Relaxed structures from a DFT study of the reaction O-SiH(NMe2)2* + Me2NNH2 → O-SiH(NMe2)(NHNMe2)* + HNMe2 (co-reactant's ligand exchange; following O-H* + SiH(NMe2)3 → O-SiH(NMe2)2* + HNMe2; the grafted Si is bonded to one O of the surface) on α-cristobalite SiO2(101) with 4.9 single silanols per nm²

They can include metastable forms, forms that only their symmetry keeps from distorting, and reference structures, such as a clean host or a free molecule. Many lattices were held, and may come from another functional. Learned potentials proposed many of the starting structures, and made any amorphous part.

A slab (4 C, 29 H, 3 N, 64 O and 33 Si atoms), relaxed in r2SCAN+rVV10 with the first 40 atoms held:
133
Lattice="12.8567 0 0 -2.0524 12.6918 0 0 0 25" pbc="T T F"
H 7.08 2.814 6
H 3.353 5.987 6
H -0.375 9.16 6
H 8.755 12.333 6
H 1.73 0.184 6.474
H 10.859 3.357 6.474
H 7.132 6.53 6.474
H 3.405 9.703 6.474
O 5.86 1.102 7.332
O 2.133 4.275 7.332
O 11.262 7.448 7.332
O 7.535 10.621 7.332
Si 6.589 2.542 7.355
Si 2.862 5.715 7.355
Si -0.866 8.888 7.355
Si 8.264 12.061 7.355
Si 2.254 0.294 7.843
O 9.266 0.518 7.774
Si 11.383 3.467 7.843
O 5.539 3.691 7.774
Si 7.656 6.64 7.843
O 1.812 6.864 7.774
Si 3.929 9.813 7.843
O 10.942 10.037 7.774
O 0 2.816 7.898
O 9.129 5.989 7.898
O 5.402 9.162 7.898
O 1.675 12.335 7.898
Si 5.232 0.017 8.345
O 2.383 1.84 8.29
Si 1.505 3.19 8.345
O 11.512 5.013 8.29
Si 10.634 6.363 8.345
O 7.785 8.186 8.29
Si 6.907 9.536 8.345
O 4.058 11.358 8.29
O 7.806 2.577 8.414
O 4.078 5.75 8.414
O 0.351 8.923 8.414
O 9.48 12.096 8.414
Si 9.107 1.721 8.854
O 10.41 2.675 8.866
Si 5.378 4.892 8.856
O 6.681 5.848 8.866
Si 1.647 8.065 8.851
O 2.956 9.015 8.868
Si 10.78 11.239 8.851
O -0.773 12.193 8.867
O 5.266 0.665 9.816
O 1.539 3.829 9.825
O 10.69 7.005 9.818
O 6.896 10.148 9.848
O 1.407 7.496 10.344
O 10.57 10.669 10.347
O 8.931 1.16 10.361
O 5.185 4.324 10.358
O 0.101 2.137 11.225
O 9.199 5.334 11.193
Si 9.998 6.745 11.242
O 1.784 11.652 11.207
Si 4.6 0.389 11.254
Si 0.875 3.561 11.265
O 5.479 8.508 11.342
Si 6.283 9.913 11.326
O 3.558 1.579 11.585
O -0.154 4.758 11.606
O 8.983 7.957 11.551
O 5.286 11.126 11.718
Si 9.413 1.383 11.893
Si 5.653 4.517 11.899
Si 1.914 7.668 11.87
Si 11.082 10.855 11.872
O 3.376 7.011 12.032
O 7.138 3.922 12.127
O -0.297 10.239 12.052
O 10.879 0.763 12.151
O 9.53 2.95 12.275
O 5.749 6.073 12.317
O 2.058 9.224 12.292
Si 1.245 10.624 12.348
O -1.661 12.416 12.279
O 5.769 0.441 12.366
Si 12.435 1.114 12.377
O 2.03 3.573 12.4
Si 8.679 4.32 12.353
O 11.142 6.744 12.385
Si 4.888 7.439 12.413
O 7.468 9.9 12.43
Si 3.347 2.695 12.743
Si -0.394 5.884 12.747
Si 8.802 9.035 12.749
O 4.619 3.689 12.833
O 0.872 6.888 12.84
O 10.052 10.061 12.834
Si 5.037 12.31 12.798
O 8.362 0.616 12.851
O -0.181 1.814 13.833
O 8.894 5.057 13.798
O 1.471 11.351 13.78
O 4.89 8.042 13.911
H 9.801 5.034 14.139
H 8.625 7.279 14.115
H 0.734 1.781 14.154
O 3.006 1.947 14.151
O -0.74 5.161 14.167
O 8.633 8.246 14.157
H 3.351 1.05 14.26
H -0.416 4.26 14.287
H 5.555 8.67 14.277
O 4.765 11.73 14.266
H 2.084 10.877 14.406
H 7.237 11.444 14.856
H 3.215 9.001 15.088
H 8.128 10.075 15.541
N 3.133 9.915 15.551
Si 4.591 10.864 15.626
N 6.038 9.907 15.697
H 0.52 10.232 15.683
C 7.263 10.726 15.678
H 0.927 8.499 15.83
C 0.951 9.479 16.341
H 7.058 8.234 16.425
H 5.303 8.16 16.623
H 7.397 11.279 16.621
C 6.169 8.822 16.671
N 2.304 9.862 16.728
H 4.423 11.791 16.764
H 0.34 9.412 17.243
H 2.927 7.897 17.288
C 2.834 8.919 17.7
H 6.281 9.189 17.703
H 3.815 9.251 18.044
H 2.163 8.887 18.561
